DFT results

r²SCAN run on Rb2OsF6 (space group P-3m1) finished: formation energy per atom = -2.5 eV/atom